Computed values

Calculations on Ge6PbSi (Amm2) (+0.8% uniaxial strain along [010]) with DFT-PBE yield an E_strain of 0.390 meV per atom and an applied uniaxial stress (σ > 0 for tension) of 0.661 GPa. Calculations on CoNiCu (I4mm) (+1% uniaxial strain along [110]) with PET-OMat-S (machine-learned potential) yield an E_strain of 0.441 meV per atom and an applied uniaxial stress (σ > 0 for tension) of 1.268 GPa. Calculations on hexagonal-diamond Ge (P63/mmc) (+1.5% shear strain between [1-100] and [0001]) with GFN1-xTB (tight binding) yield an E_strain of 0.462 meV per atom and a stress in shear of 0.404 GPa. Calculations on ordered Hf0.2Zr0.8N (R-3m) (+1% biaxial strain in the (0001) plane) with PET-OMat-S (machine-learned potential) yield an E_strain of 2.868 meV per atom and an average in-plane stress (tensile positive) of 3.796 GPa. Calculations on a freestanding sheet of MoSe2 (+1% uniaxial strain along a shortest lattice vector) with PET-MAD-S 1.6 (machine-learned potential) yield an E_strain of 0.928 meV per atom and a uniaxial stress (tension positive) of 0.944 N/m. With MACE-MPA-0+D3(BJ) (machine-learned potential), we obtain for Ca2Nb2O7 (Fd-3m) (-0.5% biaxial strain in the (110) plane) an E_strain of 0.603 meV per atom and an average in-plane stress (tensile positive) of -1.475 GPa. Calculations on WMoAl10 (P312) (+2% biaxial strain in the (0001) plane) with MACE-MPA-0 (machine-learned potential) yield an E_strain of 9.669 meV per atom and an average in-plane stress (tensile positive) of 4.888 GPa. Calculations on ordered Sn0.5Ge0.25Si0.25O2 (Cmm2) (+1% biaxial strain in the (001) plane) with MACE-MPA-0 (machine-learned potential) yield an E_strain of 2.004 meV per atom and an average in-plane stress (tensile positive) of 2.948 GPa. Calculations on NiPd (R-3m) (+1% biaxial strain in the (0001) plane) with MEAM (force field) yield an E_strain of 2.626 meV per atom and an average in-plane stress (tensile positive) of 3.091 GPa. With PET-MAD-S 1.6 (machine-learned potential), we obtain for Ag4InY (F-43m) (-0.5% biaxial strain in the (001) plane) an E_strain of 0.364 meV per atom and an average in-plane stress (tensile positive) of -0.556 GPa. With MEAM (force field), we obtain for FeMnNi6 (P4/mmm) (-1.2% biaxial strain in the (110) plane) an E_strain of 3.449 meV per atom and an average in-plane stress (tensile positive) of -4.134 GPa. Calculations on cubic BaO3Zr (-1.6% uniaxial strain along [110]) with DFT-PBEsol yield an E_strain of 2.937 meV per atom and an applied uniaxial stress (σ > 0 for tension) of -3.848 GPa. Calculations on Ba2NbO6Sc (P4/mmm) (+1% uniaxial strain along [110]) with PET-OMat-S (machine-learned potential) yield an E_strain of 1.015 meV per atom and an applied uniaxial stress (σ > 0 for tension) of 2.228 GPa. Calculations on Ge2CO2 (I-4m2) (+1% biaxial strain in the (001) plane) with SevenNet-l3i5+D3(BJ) (machine-learned potential) (remark: doubtful: it relaxed to a cell whose proportions differ from the given one's by over 8%) yield an E_strain of 1.521 meV per atom and an average in-plane stress (tensile positive) of 1.811 GPa. Calculations on a freestanding sheet of OPb (+2% uniaxial strain along a shortest lattice vector) with DFT (r2SCAN) yield an E_strain of 1.831 meV per atom and a uniaxial stress (tension positive) of 0.937 N/m. With PET-OMat-S (machine-learned potential), we obtain for CO6SiSr2 (R32) (+2% biaxial strain in the (0001) plane) an E_strain of 4.218 meV per atom and an average in-plane stress (tensile positive) of 2.146 GPa. Calculations on Co2Ni2Si7W (R3m) (-1% biaxial strain in the (0001) plane) with SevenNet-l3i5 (machine-learned potential) yield an E_strain of 1.820 meV per atom and an average in-plane stress (tensile positive) of -2.156 GPa. With DFT-PBEsol, we obtain for beta-Ge3N4 (P63/m) (-1.5% biaxial strain in the (0001) plane) an E_strain of 7.166 meV per atom and an average in-plane stress (tensile positive) of -6.245 GPa. Calculations on Ge2InScTe5 (P3m1) (+1% biaxial strain in the (0001) plane, other dimensions held) with DFT-PBE (remark: doubtful: it includes the strain energy of another functional's geometry) yield an E_strain of 3.489 meV per atom. With revTPSS, we obtain for AsGaInN (P3m1) (+2.4% uniaxial strain along [1-100]) (remark: doubtful: it includes the strain energy of another functional's geometry) an E_strain of 2.190 meV per atom. With DFT-PBE, we obtain for ordered Cs0.5Na0.5Cd4Bi3 (Pmmm) (+1.5% biaxial strain in the (001) plane) (remark: doubtful) an E_strain of 0.706 meV per atom. Calculations on 2H-SZn (+2.4% biaxial strain in the (0001) plane) with MACE-MPA-0 (machine-learned potential) yield an E_strain of 10.04 meV per atom and an average in-plane stress (tensile positive) of 3.170 GPa. With MACE-MPA-0 (machine-learned potential), we obtain for Cr3FeSi4 (R3) (+3.6% biaxial strain in the (0001) plane) an E_strain of 33.11 meV per atom and an average in-plane stress (tensile positive) of 11.47 GPa. Calculations on pyrite-type NiS2 (Pa-3) (+1% biaxial strain in the (001) plane) with PET-MAD-S 1.6 (machine-learned potential) yield an E_strain of 0.896 meV per atom and an average in-plane stress (tensile positive) of 1.041 GPa.